Q: What does r2SCANh give for Y3ThH6 [R-3m] (remark: the crystal is unstable)?
A: The energy to give off H2 is 2.35 eV per molecule.

Q: What does r2SCAN+rVV10 give for the (110) surface of Li2SnTe3 [Cmc21]?
A: The surface energy is 0.38 J/m2.